EuHI (P4/nmm) by r2SCAN+rVV10 → mean atomic volume 25 Å^3/atom
caesium hexachloroniobate(V) (CsNbCl6) (P6_3mc) by DFT-PBE → crystal density 2.38 g/cc, cohesion energy 3.60 eV/atom
Mg4LaNaP4 (P2/c) by DFT (r2SCAN) → magnetic moment 0.0 μ_B/atom
RbSb (P3_121) by r2SCAN+rVV10 → magnetic moment 0.0 μ_B/atom